Simulation summary

With phonons at Γ and the response to a field (r2SCAN+rVV10), we obtain for Mg2CdZn2Se5 [Imm2, orthorhombic] an AMSET input static dielectric constant ε_0 of 8.3 and a ħω_po of 32 meV.

With phonons at Γ and the response to a field (r2SCAN), we obtain for CuIn5Se4S4 [P-42m, tetragonal] an AMSET input static dielectric constant ε_0 of 11.4 and a ħω_po of 22 meV.

Calculations on Cu2ZnSiSe3S [Cm, monoclinic] with phonons at Γ and the response to a field (r2SCAN) yield an AMSET input static dielectric constant ε_0 of 10.3 and a ħω_po of 30 meV.

With phonons at Γ and the response to a field (r2SCAN+rVV10), we obtain for CdInSbTe [Pca21] (temperature: 600, bands: hse06, carriers: holes, doping: 19) an AMSET input static dielectric constant ε_0 of 12.7 and a ħω_po of 20 meV.